DFT-PBEsol predicts that the band of the bend of SiH bonded to three Si (4 modes per cell) at the reacting site after the step H2O(g) → OH* + H* (at two bonded surface atoms (bare Si and bare Si)) on H-terminated Si(110) (apart from the reaction site) (1.3 nm² cell) (remark: not checked against measurements; the product may have lower forms; rough, from few k-points) has an I_IR per cell (in-plane, x + y) of 1100 km/mol.
rev-vdW-DF2 predicts that the band of the Si-O stretch of OH bonded to Si (mixed with the motion of the slab's own bonds; 3 modes per cell) at the reacting site before the step Hf-O-H* + ZnEt2 → Hf-O-ZnEt* + C2H6 (earlier: HfCl4 binds at O-H and loses Cl as HCl, then H2O replaces the grafted group's Cl with OH, releasing HCl (three times)) on hydroxylated (101) face of α-cristobalite SiO2 with 4.9 OH nm⁻² present as single silanols (1.6 nm² cell) (remark: not checked against measurements) has a per-cell infrared absorption intensity for light polarized normal to the surface of 130 km/mol.
rev-vdW-DF2 predicts that the band of the antisymmetric Ru-C stretch of CH bonded to two C and Ru (the lower in wavenumber of 2 such; 3 modes per cell) at the reacting site after the step RuCp2 → C10H9Ru* + H* (RuCp2 dissociates at a C-H bond of a ring) on p(2×2)-O on Ru(0001) at a quarter monolayer in hcp hollows (1.0 nm² cell) (remark: not checked against measurements; the product may have lower forms) has a per-cell infrared absorption intensity for light polarized normal to the surface of 3.0 km/mol.
DFT-PBEsol gives the band of the bend of OH bonded to two Zn (mixed with the bend of OH bonded to Ga and Zn; the higher in wavenumber of 2 such; 2 modes per cell) at the reacting site after the step O-H* + O-AlCl2* → (O)2AlCl* + HCl (earlier: AlCl3 monomer binds at O-H and loses Cl as HCl) on OH-terminated amorphous InGaZnO4 (6.9 OH nm⁻²) (1.2 nm² cell) (remark: not checked against measurements; one small patch, and a learned potential made the glass; other bonds also changed, which the equation doesn't show; the product may have lower forms) a per-cell infrared absorption intensity for light polarized normal to the surface of 35 km/mol.
rev-vdW-DF2 gives the band of the Al-F stretch of F bonded to two Al (one mode per cell) at the reacting site after the step MoF6 → MoF5* + F* on pristine Al(111) slab (1.1 nm² cell) (remark: not checked against measurements; the product may have lower forms) a per-cell infrared absorption intensity for light polarized normal to the surface of 1.6 km/mol.
DFT-PBEsol gives the band of the bend of OH bonded to two Hf (mixed with the symmetric Hf-O stretch of O bonded to two Hf; the 5th highest in wavenumber of 5 such; one mode per cell) at the reacting site after the step O-H* + (O)2HfCl2* → (O)3HfCl* + HCl (earlier: HfCl4 binds at O-H and loses Cl as HCl, then the grafted group loses Cl as HCl to another O-H; one surface proton had also moved) on hydroxylated m-HfO2(001) with 7.6 bridging OH/nm² (1.1 nm² cell) (remark: not checked against measurements; the product may have lower forms; less sure, as it couples to atoms that were held) a per-cell infrared absorption intensity for light polarized normal to the surface of 6.5 km/mol.
rev-vdW-DF2 predicts that the band of the scissor of NH2 bonded to Hf (mixed with the scissor of NH2 bonded to Hf and Si; 2 modes per cell) at the reacting site after the step N-H* + N-Hf(NH2)3* → (N)2Hf(NH2)2* + NH3 (earlier: HfCl4 binds at N-H and loses Cl as HCl, then NH3 replaces the grafted group's Cl with NH2, releasing HCl (three times)) on β-Si3N4(0001) with surface densities of 6.0 nm⁻² for NH2 and 6.0 nm⁻² for NH (1.5 nm² cell) (remark: not checked against measurements; the product may have lower forms) has a per-cell infrared absorption intensity for light polarized normal to the surface of 68 km/mol.
DFT-PBEsol predicts that the band of the symmetric N-C stretch of CH3 bonded to N (one mode per cell) at the reacting site after the step SiMe3(NMe2) → SiMe3* + NMe2* on hexagonal-phase La2O3(0001), bare (1.2 nm² cell) (remark: not checked against measurements; the product may have lower forms; rough, from few k-points) has an I_IR per cell (in-plane, x + y) of 35 km/mol.
rev-vdW-DF2 gives the band of the scissor of CH2 bonded to C and N (mixed with the antisymmetric deformation of CH3 bonded to C; 2 modes per cell) at the reacting site after the step Si-H* + Hf(NEtMe)4 → Si-Hf(NEtMe)3* + HNEtMe on Si0.5Ge0.5(100)-(2×1):H (one H bonded to each dimer atom) (1.2 nm² cell) (remark: not checked against measurements; one random arrangement of the alloy; the product may have lower forms) a per-cell infrared absorption intensity for light polarized normal to the surface of 0.4 km/mol.